| Crystal | Space group | Method | Remark | Enthalpy of formation [eV/atom] |
|---|---|---|---|---|
| ScPd4ZnGa2 | Immm, orthorhombic | MS1 | doubtful: it includes the strain energy of another functional's geometry | -0.75 |